Compound & Symmetry & System & Functional & Calculated VBM–CBM gap [eV] \\
\hline
CrLaN4Y & P2_1/m, monoclinic & (100) surface, 10.5 Å thick film & HSE06 hybrid DFT & 2.09 \\
C4MoW3 & Imm2, orthorhombic & - & HSE06 hybrid DFT & 0.00 \\
MgPb2SSe2 & P3m1, trigonal & (11-20) surface, 4.1 Å thick film & r2SCAN meta-GGA & 2.60 \\
Ti3Nb3Ge2Si & P-62m & (10-10) surface, 5.9 Å film & r2SCAN meta-GGA & 0.00 \\
AlSc2Y & P4mm, tetragonal & (110) surface, 9.4 Å thick film & GGA-PBEsol & 0.00 \\
Ba2MgAu & - & (110) film, about 8 Å thick (on the ordered crystal's own axes), with Cu for the outermost Au & HSE06 hybrid DFT & 0.00 \\
Zr2Sn3S3Se7 & Cm & - & DFT-LDA & 0.00 \\
C2SSeTi4 & P-6m2, hexagonal & (11-20) surface, 4.8 Å thick film & r2SCAN meta-GGA & 0.00 \\